compound & case & functional & remark & ΔE$_{B}$(In 3d) with respect to the pristine-film In average [eV] \\
\hline
reduced-density amorphous InGaZnO$_{4}$ (ρ = 5.24 g cm⁻³) & In atom (with a share of the trapped electrons; neighbours O at 2.10, 2.14, 2.16 and 2.55 Å; nearest metal Ga at 2.70 Å; 3.01 Å from the defect) at interstitial H (charge -1; as a hydroxyl; nearest metals Zn at 2.4 Å, Zn at 2.4 Å, Ga at 2.7 Å, In at 3.0 Å and Zn at 3.4 Å) & HSE06 ΔSCF on r2SCAN geometries & not checked against measurements; a learned potential made the glass; metals trap two of the electrons, and in HSE06 such forms are almost never as stable as charge +1; includes a lasting rearrangement of the glass; without the cell's charged background, about 0.2 eV higher per unit of positive charge & -0.92 \\